Computed values

With DFT-PBEsol, we obtain for GeSi₃ [Fmm2] a volume of 21.8 Å³/atom.